Calculated properties

## Hf2Ni2Zn3 [C2/m, #12], (001) surface, slab thickness = 11.6 Å
HSE06 results
density of states within about 0.2 eV of the Fermi level: 0.400 states/eV per atom

## Ti2CuAl4 [R3m], (11-20) surface, 5.6 Å film
PBEsol results
surface energy: 1.45 J/m2

## alpha-BeO, Cd-for-Be substitution, on 1 of 18 sublattice sites
r²SCANh results
calculated widest gap near the Fermi level: 6.989 eV
calculated gap between filled and empty levels: 6.989 eV
observed: undoped BeO (P63mc): band gap = 10.6 eV

## HfIn2 [Cmmm, #65]
rMS-RPBEl results
density of states within about 0.2 eV of the Fermi level: 0.363 states/eV per atom

## Co5Ni4Ag3 [Cm]
PBEsol results
magnetic moment: 0.89 μB/atom

## La2GaTe [Cmcm, #63], Al-for-Ga substitution, on 1 of 8 sublattice sites
HSE06 results
density of states within about 0.4 eV of the Fermi level: 0.556 states/eV per atom

## NbNi4Al5 [P4/mmm, #123], (101) surface, slab thickness = 8.4 Å
HSE06 results
calculated band gap: 0.00 eV

## Ta2W3 [R-3m, #166]
r²SCAN+SOC results
density of states within about 0.2 eV of the Fermi level: 0.416 states/eV per atom

## In5GaP6 [P2, #3], C-for-P substitution (next to 1 Ga and 3 In), on 1 of 12 sublattice sites
r²SCAN results
lattice constant a: 5.763 Å
lattice constant b: 5.738 Å
lattice constant c: 9.111 Å
mean distance from the doped site to its 4 nearest neighbours: 2.179 Å
change in volume per atom: -3.704 %

## ordered Sr0.5Ca0.5Ga2 [F-43m, #216], neutral Sr-on-Ca antisite defect, 48-site supercell, all Δμ = 0 relative to the elemental phases
optB88-vdW results
remark: doubtful: it includes the strain energy of another functional's geometry
formation energy: 0.11 eV

## Ca3Ni2Ga3 [C2/m, #12]
r²SCAN results
lattice constant a: 16.17 Å
lattice constant b: 4.099 Å
lattice constant c: 5.120 Å
density: 4.425 g/cm³
mean distance to the nearest neighbour: 2.635 Å
β of the conventional cell: 99.02 °

## Mn4Co3CuZn8 [Fmmm, #69]
PBEsol results
density: 8.296 g/cm³
mean distance to the nearest neighbour: 2.544 Å
lattice constant a: 7.208 Å
lattice constant b: 10.41 Å
lattice constant c: 10.49 Å
mean distance from Co to its 12 nearest neighbours: 2.574 Å

## Mg4Ga2N [I41/amd], neutral Mg vacancy (9-fold site), 28-atom cell
LDA results
density of states within about 0.4 eV of the Fermi level: 0.254 states/eV per atom

## ScPd2Sn [P6_3/mmc, #194], (10-10) surface, slab thickness = 11.6 Å
r²SCAN+SOC results
remark: doubtful: it includes the strain energy of another functional's geometry
surface energy: 1.58 J/m2

## ramsdellite TiO2 [Pnma], Ag substituting for Ti, 1 in 8
HSE06 results
lattice constant a: 9.614 Å
lattice constant b: 2.964 Å
lattice constant c: 4.931 Å
mean distance from the doped site to its 6 nearest neighbours: 2.070 Å
change in volume per atom: 3.066 %

## RbPtO6I [P312, #149], (11-20) surface, slab thickness = 10.4 Å
HSE06 results
calculated band gap: 2.27 eV

## CdSn7O8 [Amm2, #38], neutral Sn vacancy defect (site 5 of 5), 32-site supercell, all Δμ = 0 relative to the elemental phases
r²SCAN+rVV10 results
remark: doubtful: it includes the strain energy of another functional's geometry
formation energy: 3.75 eV

## MgAg2GeO4 [I-4], Au substituting for Mg, 1 in 4
r²SCAN results
substitution energy: 7.08 eV

## Sr3Au4Al2 [C2/m]
LDA results
remark: doubtful: it includes the strain energy of another functional's geometry
formation energy: -0.68 eV/atom

## YPtSn [P-62m]
HSE06 results
remark: doubtful: it includes the strain energy of another functional's geometry
formation energy: -1.28 eV/atom

## La3Rh2In3 [P-62m, #189]
WC results
density of states within about 0.4 eV of the Fermi level: 0.726 states/eV per atom

## PbSnSe2 [P-1, #2], P-for-Se substitution (next to 2 Pb and 4 Sn), on 1 of 12 sublattice sites
LDA results
remark: doubtful: it includes the strain energy of another functional's geometry
substitution energy: 1.14 eV

## ordered Ge1.5Si1.5N4 [Cc, #9], neutral N vacancy defect (site 6 of 8), 28-site supercell, all Δμ = 0 relative to the elemental phases
HSE06 results
remark: doubtful: it includes the strain energy of another functional's geometry
formation energy: 4.91 eV

## double perovskite NaMgLaTeO6
mTASK results
calculated widest gap near the Fermi level: 4.540 eV
calculated gap between filled and empty levels: 4.540 eV